Computed values

With harmonic transition-state theory on RPBE//rev-vdW-DF2, we obtain for Ta(CH3O)5* + H* → Ta(CH3O)4* + CH3OH* on the N-terminated ε-TaN(10-11) surface (remark: the saddle is only one stage's, and another may be higher; DFT didn't follow the whole path) a log10 of the forward rate constant in s⁻¹ (200 °C, per site at unit coverages) of -5.5, a log10 of the forward rate constant in s⁻¹ (300 °C, per site at unit coverages) of -2.1, a log10 of the forward rate constant in s⁻¹ (400 °C, per site at unit coverages) of 0.3 and a log10 of the backward rate constant in s⁻¹ (300 °C, per site at unit coverages) of 1.3. With harmonic transition-state theory on RPBE//rev-vdW-DF2, we obtain for the reaction Rh(MeCp)(chd)* + O* → Rh(chd)* + cyclo[C(CH3)(O)CHCHCHCH]* on Rh(111) precovered with 7.6 O per nm² (1.57 nm² cell, chd: 1,3-cyclohexadiene) (remark: includes a transfer of charge that depends on the cell, and is probably overstated; the layer has a lower arrangement that the search missed; the barrier may be too high, as the path starts above the reactants' lowest state; the layer rearranges into a higher form than its reference, and a lower one may exist; the search may have missed a lower arrangement of the layer; the path may rise further; only an estimate, as no saddle converged; may be too fast, as any rise to the separated fragments isn't counted) a log10 of the forward rate constant in s⁻¹ (200 °C, per site at unit coverages) of -23.8, a log10 of the forward rate constant in s⁻¹ (300 °C, per site at unit coverages) of -17.6 and a log10 of the forward rate constant in s⁻¹ (400 °C, per site at unit coverages) of -13.3. Calculations on the reaction Cu(hfac)2* → Cu(hfac)* + hfac* on Al/Cu-terminated η2-CuAl(001) (axes b < c < a) (hfac: hexafluoroacetylacetonate) with harmonic transition-state theory on optB88-vdW//rev-vdW-DF2 (remark: the same calculation in rev-vdW-DF2 missed its lab check on barriers; it probably has a faster way to split; an earlier saddle may be higher) yield a log10 of the forward rate constant in s⁻¹ (200 °C) of 10.7, a log10 of the forward rate constant in s⁻¹ (300 °C) of 11.1, a log10 of the forward rate constant in s⁻¹ (400 °C) of 11.3, a log10 of the backward rate constant in s⁻¹ (300 °C, per site at unit coverages) of -1.9 and a log10 of the reaction probability per collision from the gas (300 °C) of 0.0. Calculations on the reaction Ru(EtCp)2* → Ru(cyclo[C(CHCH3)CHCHCHCH])(EtCp)* + H* on Ru(0001) precovered with 3.8 CO per nm² (1.59 nm² cell) with harmonic transition-state theory on RPBE//rev-vdW-DF2 (remark: may be too fast, as any rise to the separated fragments isn't counted; the reactant is unbound in this method, so this means little) yield a log10 of the forward rate constant in s⁻¹ (200 °C) of 5.7, a log10 of the forward rate constant in s⁻¹ (300 °C) of 7.0 and a log10 of the forward rate constant in s⁻¹ (400 °C) of 7.9. Calculations on the reaction MoH2Cp2* → MoHCp2* + H* on Mo(110) precovered with 1.1 (Cp) per nm² (1.75 nm² cell) with harmonic transition-state theory on optB88-vdW//rev-vdW-DF2 (remark: the same calculation in rev-vdW-DF2 missed its lab check on clean surfaces' barriers; an adsorbate's ring lies on the surface, and has nearly left its metal; it may split as it lands; may be too fast, as any rise to the separated fragments isn't counted) yield a log10 of the forward rate constant in s⁻¹ (200 °C) of 12.1, a log10 of the forward rate constant in s⁻¹ (300 °C) of 12.3 and a log10 of the forward rate constant in s⁻¹ (400 °C) of 12.5. With harmonic transition-state theory on optB88-vdW//rev-vdW-DF2, we obtain for Si2H6* dissociation to SiH3SiH2* + H* on F/Ir(211) with 12.8 F atoms/nm² (1.09 nm² cell) (remark: the same calculation in rev-vdW-DF2 missed its lab check on clean surfaces' barriers; the layer rearranges into a higher form than its reference, and a lower one may exist; a pose with a barely broken bond is lower; an adsorbed state may be short-lived; it may split as it lands; the barrier may be too low, as DFT didn't follow the whole path; an earlier saddle may be higher) a log10 of the forward rate constant in s⁻¹ (200 °C) of 10.0, a log10 of the forward rate constant in s⁻¹ (300 °C) of 10.6 and a log10 of the forward rate constant in s⁻¹ (400 °C) of 11.0. Calculations on the elementary step SiH3CH3* → SiH2CH3* + H* on NiSi(111) (Ni/Si termination, Si precoverage 2.6 nm⁻²) (1.16 nm² cell) with harmonic transition-state theory on RPBE//rev-vdW-DF2 (remark: the reactant is unbound in this method, so this means little) yield a log10 of the forward rate constant in s⁻¹ (200 °C) of 5.3, a log10 of the forward rate constant in s⁻¹ (300 °C) of 6.3 and a log10 of the forward rate constant in s⁻¹ (400 °C) of 7.0. Calculations on dissociation of adsorbed HBr into Br and H on the mixed Al/Sc-terminated (111) surface of Al3Sc at a precoverage of 8.6 Br per nm² (1.16 nm² cell) with harmonic transition-state theory on RPBE//rev-vdW-DF2 (remark: the barrier may be too low, as DFT didn't follow the whole path) yield a log10 of the forward rate constant in s⁻¹ (200 °C) of -0.2, a log10 of the forward rate constant in s⁻¹ (300 °C) of 1.9, a log10 of the forward rate constant in s⁻¹ (400 °C) of 3.4, a log10 of the backward rate constant in s⁻¹ (300 °C, per site at unit coverages) of 6.1 and a log10 of the reaction probability per collision from the gas (300 °C, if the layer doesn't block it) of -13.2. With harmonic transition-state theory on RPBE//rev-vdW-DF2, we obtain for Al(N(CH3)2)2* dissociation to Al(N(CH3)2)* + N(CH3)2* on the mixed Al/Ru termination of RuAl(110) a log10 of the forward rate constant in s⁻¹ (200 °C) of 11.1, a log10 of the forward rate constant in s⁻¹ (300 °C) of 11.7, a log10 of the forward rate constant in s⁻¹ (400 °C) of 12.2 and a log10 of the backward rate constant in s⁻¹ (300 °C, per site at unit coverages) of 8.8. With harmonic transition-state theory on r2SCAN+rVV10//rev-vdW-DF2, we obtain for the dissociation of adsorbed AlH(CH3)2 into adsorbed AlH(CH3) and CH3 on mixed Al/Rh-terminated RhAl(110) precovered with 15.8 aluminum atoms per nm² (1.01 nm² cell) (remark: the same calculation in rev-vdW-DF2 missed its lab check on clean surfaces' barriers; the surface itself rearranges) a log10 of the forward rate constant in s⁻¹ (200 °C) of 10.7, a log10 of the forward rate constant in s⁻¹ (300 °C) of 11.0, a log10 of the forward rate constant in s⁻¹ (400 °C) of 11.2 and a log10 of the reaction probability per collision from the gas (300 °C) of 0.0. With harmonic transition-state theory on RPBE//rev-vdW-DF2, we obtain for the reaction Mo(C6H6)* → Mo* + C6H6* on Mo/Si-terminated tetragonal MoSi2(110) a log10 of the forward rate constant in s⁻¹ (200 °C) of -8.0, a log10 of the forward rate constant in s⁻¹ (300 °C) of -4.2, a log10 of the forward rate constant in s⁻¹ (400 °C) of -1.5 and a log10 of the backward rate constant in s⁻¹ (300 °C, per site at unit coverages) of 10.6. Calculations on F atom transfer from adsorbed Al(CH3)F to the Al-terminated Ni2Al3(10-11) surface, leaving Al(CH3)* with harmonic transition-state theory on rev-vdW-DF2 (remark: this method missed its lab check on barriers) yield a log10 of the forward rate constant in s⁻¹ (200 °C) of 9.3, a log10 of the forward rate constant in s⁻¹ (300 °C) of 10.0, a log10 of the forward rate constant in s⁻¹ (400 °C) of 10.5 and a log10 of the backward rate constant in s⁻¹ (300 °C, per site at unit coverages) of 7.2. With harmonic transition-state theory on rev-vdW-DF2, we obtain for the reaction Zr(CH3CH(CH2)CH3)I3* → Zr(CH3C(CH2)CH3)I3* + H* on Al-terminated D023-ZrAl3(110) (remark: this method missed its lab check on barriers; the barrier may be too low, as DFT didn't follow the whole path) a log10 of the forward rate constant in s⁻¹ (200 °C) of 8.4, a log10 of the forward rate constant in s⁻¹ (300 °C) of 9.2, a log10 of the forward rate constant in s⁻¹ (400 °C) of 9.8 and a log10 of the backward rate constant in s⁻¹ (300 °C, per site at unit coverages) of 8.6. With harmonic transition-state theory on rev-vdW-DF2, we obtain for CH3CH(ads) → CH3(ads) + CH(ads) on ScSi(010) (Sc/Si termination, cell axes c < a < b) (remark: this method missed its lab check on barriers) a log10 of the forward rate constant in s⁻¹ (200 °C) of 3.6, a log10 of the forward rate constant in s⁻¹ (300 °C) of 5.2, a log10 of the forward rate constant in s⁻¹ (400 °C) of 6.4 and a log10 of the backward rate constant in s⁻¹ (300 °C, per site at unit coverages) of 0.4. With harmonic transition-state theory on r2SCAN+rVV10//rev-vdW-DF2, we obtain for cyclo[CCHCHCHCHCH]_ad → CHCHCHCHCCH_ad on the (110) surface of W (remark: the same calculation in rev-vdW-DF2 missed its lab check on barriers) a log10 of the forward rate constant in s⁻¹ (200 °C) of 7.0, a log10 of the forward rate constant in s⁻¹ (300 °C) of 8.0, a log10 of the forward rate constant in s⁻¹ (400 °C) of 8.8 and a log10 of the backward rate constant in s⁻¹ (300 °C) of -6.9. Calculations on the dissociation step Mo(NH3)(PF3)3(ad) → Mo(NH3)(PF3)2(ad) + PF3(ad) on β-Mo2N(001) with mixed Mo/N termination with harmonic transition-state theory on rev-vdW-DF2 (remark: this method missed its lab check on barriers; a lower path, on which other bonds change too, may exist; only an estimate, as no saddle converged) yield a log10 of the forward rate constant in s⁻¹ (200 °C) of 7.4, a log10 of the forward rate constant in s⁻¹ (300 °C) of 8.3, a log10 of the forward rate constant in s⁻¹ (400 °C) of 8.9 and a log10 of the backward rate constant in s⁻¹ (300 °C, per site at unit coverages) of 4.9. With harmonic transition-state theory on rev-vdW-DF2, we obtain for the reaction cyclo[CCHCHCHCH]* → CHCHCHCCH* on Al-terminated NiAl(100) (remark: this method missed its lab check on barriers) a log10 of the forward rate constant in s⁻¹ (200 °C) of -2.0, a log10 of the forward rate constant in s⁻¹ (300 °C) of 0.7, a log10 of the forward rate constant in s⁻¹ (400 °C) of 2.5 and a log10 of the backward rate constant in s⁻¹ (300 °C) of -1.5. Calculations on CH3C(O)2CHC(CH3)O* → CH3C(CH)O* + CH3C(O)O* on Pt(111) with harmonic transition-state theory on r2SCAN+rVV10//rev-vdW-DF2 (remark: the same calculation in rev-vdW-DF2 missed its lab check on barriers) yield a log10 of the forward rate constant in s⁻¹ (200 °C) of 11.5, a log10 of the forward rate constant in s⁻¹ (300 °C) of 11.8, a log10 of the forward rate constant in s⁻¹ (400 °C) of 12.0 and a log10 of the backward rate constant in s⁻¹ (300 °C, per site at unit coverages) of -3.8. Calculations on the reaction HfCpCl3* + SiI3* → HfCpCl2* + SiClI3* on Si-terminated HfSi(210) (axes b < c < a) with harmonic transition-state theory on rev-vdW-DF2 (remark: this method missed its lab check on barriers; an adsorbate has partly split; the barrier may be too low, as DFT didn't follow the whole path) yield a log10 of the forward rate constant in s⁻¹ (200 °C, per site at unit coverages) of -5.8, a log10 of the forward rate constant in s⁻¹ (300 °C, per site at unit coverages) of -2.5 and a log10 of the forward rate constant in s⁻¹ (400 °C, per site at unit coverages) of -0.1. Calculations on the reaction CO* → C* + O* on Ru/Si-terminated CsCl-type RuSi(110) precovered with 6.2 CO per nm² (0.97 nm² cell) with harmonic transition-state theory on optB88-vdW//rev-vdW-DF2 (remark: the same calculation in rev-vdW-DF2 missed its lab check on clean surfaces' barriers; the surface itself rearranges) yield a log10 of the forward rate constant in s⁻¹ (200 °C) of -11.1, a log10 of the forward rate constant in s⁻¹ (300 °C) of -7.1, a log10 of the forward rate constant in s⁻¹ (400 °C) of -4.2, a log10 of the backward rate constant in s⁻¹ (300 °C, per site at unit coverages) of -2.6 and a log10 of the reaction probability per collision from the gas (300 °C, if the layer doesn't block it) of -11.9. Calculations on the CH2CHCH* → CHCHCH* + H* step on the (101) face of Al/Cu-terminated θ-CuAl2 with harmonic transition-state theory on rev-vdW-DF2 (remark: this method missed its lab check on barriers; the surface itself rearranges) yield a log10 of the forward rate constant in s⁻¹ (200 °C) of 2.0, a log10 of the forward rate constant in s⁻¹ (300 °C) of 4.0, a log10 of the forward rate constant in s⁻¹ (400 °C) of 5.3 and a log10 of the backward rate constant in s⁻¹ (300 °C, per site at unit coverages) of 5.6. Calculations on cyclo[CH(SiI2)CHCHCHCH]* → cyclo[CH(SiI)CHCHCHCH]* + I* on the Si-terminated ZrSi2(021) surface (axes c < a < b) with harmonic transition-state theory on RPBE//rev-vdW-DF2 (remark: the saddle is mainly another motion than the bond's breaking) yield a log10 of the forward rate constant in s⁻¹ (200 °C) of 13.0, a log10 of the forward rate constant in s⁻¹ (300 °C) of 13.0, a log10 of the forward rate constant in s⁻¹ (400 °C) of 13.0 and a log10 of the backward rate constant in s⁻¹ (300 °C, per site at unit coverages) of 2.4. With harmonic transition-state theory on rev-vdW-DF2, we obtain for O2* → 2 O* on Hf/N-terminated HfN(100) (remark: this method missed its lab check on barriers; no saddle was found on the path) a log10 of the forward rate constant in s⁻¹ (200 °C) of 13.0, a log10 of the forward rate constant in s⁻¹ (300 °C) of 13.1, a log10 of the forward rate constant in s⁻¹ (400 °C) of 13.1, a log10 of the backward rate constant in s⁻¹ (300 °C, per site at unit coverages) of -14.1 and a log10 of the reaction probability per collision from the gas (300 °C) of 0.0. With harmonic transition-state theory on RPBE//rev-vdW-DF2, we obtain for the reaction SiH4* → SiH3* + H* on Co/Si-terminated CoSi(100) precovered with 1.3 iPr-amd per nm² (1.56 nm² cell, iPr-amd: N,N'-diisopropylacetamidinate) (remark: it may split as it lands; the saddle has no imaginary mode on a rigid slab; the saddle is mainly another motion than the bond's breaking) a log10 of the forward rate constant in s⁻¹ (200 °C) of 12.4, a log10 of the forward rate constant in s⁻¹ (300 °C) of 12.4 and a log10 of the forward rate constant in s⁻¹ (400 °C) of 12.4. Calculations on the elementary step Si3H8(ads) + F(ads) → SiH3SiH2SiH2(ads) + HF(ads) on Si-terminated TaSi2(10-12) at a precoverage of 15.7 F nm⁻² (1.53 nm² cell) with harmonic transition-state theory on RPBE//rev-vdW-DF2 (remark: the surface itself rearranges; the layer rearranges into a lower form than its reference; an adsorbed state may be short-lived; it may split as it lands; the layer rearranges into a higher form than its reference, and a lower one may exist; the layer has a lower arrangement that the search missed; the barrier may be far too high, as the path may not begin at the reactant's lowest pose; the search may have missed a lower arrangement of the layer; may include a further rebuilding of the surface) yield a log10 of the forward rate constant in s⁻¹ (200 °C, per site at unit coverages) of -26.0, a log10 of the forward rate constant in s⁻¹ (300 °C, per site at unit coverages) of -19.2 and a log10 of the forward rate constant in s⁻¹ (400 °C, per site at unit coverages) of -14.5. Calculations on the elementary step SiHCl3* → SiHCl2* + Cl* on tetragonal WSi2(112) (Si termination) with N(CH3)2 pre-adsorbed at 4.0 per nm² (1.24 nm² cell) with harmonic transition-state theory on r2SCAN+rVV10//rev-vdW-DF2 (remark: the same calculation in rev-vdW-DF2 missed its lab check on clean surfaces' barriers; the barrier may be too low, as DFT didn't follow the whole path) yield a log10 of the forward rate constant in s⁻¹ (200 °C) of 1.8, a log10 of the forward rate constant in s⁻¹ (300 °C) of 3.8, a log10 of the forward rate constant in s⁻¹ (400 °C) of 5.2, a log10 of the backward rate constant in s⁻¹ (300 °C, per site at unit coverages) of -1.9 and a log10 of the reaction probability per collision from the gas (300 °C, if the layer doesn't block it) of -9.1.